Formula & Space group & Method & Remark & Result \\
\hline
ScTiNi$_{2}$ & P4/mmm & r2SCAN & - & mean density of states in a window of roughly ±0.2 eV centred on E$_{F}$ 0.858 states/eV per atom; Fermi-surface average of v$_{F}$ 3.596 10⁵ m/s; ħω_p (directional average) 5.089 eV; ab-plane unscreened plasma frequency 5.634 eV; Drude plasma energy ħω_p along the c axis 3.772 eV; bulk resistivity × MFP, directional mean 8.030 10⁻¹⁶ Ω m² \\
NiY2GeO6 & R-3 & r2SCAN & doubtful & orientationally averaged effective hole mass (harmonic average) 1.426 m0 \\